Compound, Symmetry, Method, Formation energy [eV per atom]
La3FeSb, P4mm, optB88-vdW, -0.54
luzonite-type In0.75Ga0.25As, P-43m, BEEF-vdW, -0.24